Simulation summary

According to a learned potential, on a structure that the potential relaxed and DFT didn't, Sr4IrIn12 [Im-3m] has a volume by a learned potential, on a structure that it relaxed and DFT didn't of 25.86 Å³ per atom, a formation energy by a learned potential, on a structure that it relaxed and DFT didn't of -0.376 eV per atom and an energy above rivals by a learned potential, on a structure that it relaxed and DFT didn't of 70 meV per atom.